{"formula": "CsInO2", "sg": "I-42d, #122", "xc": "r2SCAN shifted to the HSE06 gap", "RI at 589 nm (polarization ⊥ c)": 1.91, "n (E ∥ c, λ = 589 nm)": 1.87}
{"formula": "PbSe", "sg": "Cm", "xc": "r2SCAN shifted to the HSE06 gap with spin–orbit coupling", "b-axis refractive index at 589 nm": 4.42, "refractive index at 589 nm for light polarized at 20° to a": 4.40, "refractive index (589 nm, 46° from c)": 4.66, "lab value": "PbSe (NaCl-type, Fm-3m): refractive index = 4.54 (at 6000 nm)"}